Formula & Space group & Theory & Bulk modulus [GPa] \\
\hline
MnPt4Ag & P4/mmm & DFT (r2SCAN) & 199 \\
orthorhombic FeIn$_{2}$MnO$_{6}$ & Pnma, orthorhombic & r2SCAN+U & 185 \\
triclinic B$_{12}$Cu$_{6}$O$_{25}$ & P1, triclinic & r2SCAN+U & 177 \\
monoclinic Mn$_{2}$O$_{6}$W & Cm, monoclinic & r2SCAN+U & 78 \\
rhombohedral I$_{3}$InV & R3c, rhombohedral & r2SCAN+U+rVV10 & 25 \\
orthorhombic AsLaMnTe & Pmmn, orthorhombic & r2SCAN+rVV10 & 59 \\
triclinic Ag$_{4}$Hg$_{3}$Se$_{9}$Sn$_{2}$ & P1, triclinic & r2SCAN+rVV10 & 35 \\
tetragonal AlLaSi & I4$_{1}$md, tetragonal & DFT (r2SCAN) & 82 \\